{"compound": "gaseous Fe(NO)2", "system": "name: dinitrosyliron", "method": "ωB97M-V//ωB97X-D3(BJ)", "remark": "spin-contaminated; a species has a lower electronic state than the one used; the ion may have a lower form", "change in the anion's energy on relaxing from the neutral's geometry [eV]": 0.73}
{"compound": "gaseous GeF4(OH2)", "system": "name: aquatetrafluorogermanium", "method": "ωB97M-V//ωB97X-D3(BJ)", "change in the anion's energy on relaxing from the neutral's geometry (the anion is in loosely held pieces) [eV]": -1.58}